Simulation summary

formula & symmetry & system & method & remark & result \\
\hline
Al7 B1 N8 & Cm, no. 8 & point defect $\mathrm{Li_{Al}}$, ordered alloy, Wyckoff position 4b, coordinated by 4 N at an average distance of 1.90 Å & HSE & this charge state isn't settled & nearest-neighbour Li–N distance, charge state +2 1.82 Å; displacement of Li from the lattice site in charge state +2 0.31 Å; nearest-neighbour Li–N distance, charge state +1 1.85 Å; displacement of Li from the lattice site in charge state +1 0.25 Å; nearest-neighbour Li–N distance, charge state -2 1.94 Å; displacement of Li from the lattice site in charge state -2 0.09 Å \\
Al7 N8 Sc1 & Cm, no. 8 & point defect $\mathrm{Li_{Al}}$, alloy with ordered site occupancy, 2a crystallographic site with 4 adjacent nitrogen atoms, 1.91 Å away on average & HSE & this charge state isn't settled & nearest-neighbour Li–N distance, charge state +3 1.87 Å; displacement of Li from the lattice site in charge state +3 0.80 Å; nearest-neighbour Li–N distance, charge state +2 1.90 Å; displacement of Li from the lattice site in charge state +2 0.69 Å; nearest-neighbour Li–N distance, charge state +1 1.93 Å; displacement of Li from the lattice site in charge state +1 0.48 Å \\